First-principles data

Compound & System & Method & Remark & Ga 1s XPS binding energy shift (initial-state approximation) referenced to the mean of all Ga sites in the defect-free film [eV] & Ga 1s BE shift (initial state only, same atom, defective minus pristine) [eV] \\
\hline
a-InGaZnO₄ at a low density of 4.75 g/cm³ & Ga atom (bonded to 4 O; 3.58 Å from the defect) at interstitial H (charge +1; as a hydroxyl; nearest metals In at 2.5 Å, In at 2.6 Å, In at 2.7 Å, Zn at 2.9 Å and Ga at 3.2 Å) & r²SCAN & not checked against measurements; a learned potential made the glass; without the cell's charged background, about 0.2 eV higher per unit of positive charge; with the core hole its sign may differ & 0.06 & 0.07 \\
non-crystalline Ga₂O₃ & Ga atom (neighbours O at 1.86, 1.89, 1.93, 1.96 and 2.00 Å; nearest metal Ga at 2.86 Å; 3.91 Å from the defect) at interstitial H (charge +1; as a hydroxyl; nearest metals Ga at 2.2 Å, Ga at 2.3 Å, Ga at 2.6 Å, Ga at 2.9 Å and Ga at 2.9 Å) & r²SCAN & not checked against measurements; a learned potential made the glass; includes a lasting rearrangement of the glass; without the cell's charged background, about 0.2 eV higher per unit of positive charge; with the core hole its sign may differ & -0.20 & 0.30 \\
amorphous oxide with a metal composition of In:Ga:Zn = 1:3:2 & Ga atom (bonded to 4 O; 3.97 Å from the defect) at an O vacancy holding one H (charge -1; as H on metal; the missing O was bonded to 2 In, 1 Ga and 1 Zn; nearest metals In at 2.0 Å, In at 2.2 Å, Ga at 2.2 Å, Zn at 2.3 Å and Ga at 3.5 Å) & r²SCAN & not checked against measurements; a learned potential made the glass; metals trap two of the electrons, and in HSE06 such forms are almost never as stable as charge +1; without the cell's charged background, about 0.2 eV higher per unit of positive charge; with the core hole its sign may differ & 0.30 & 0.20 \\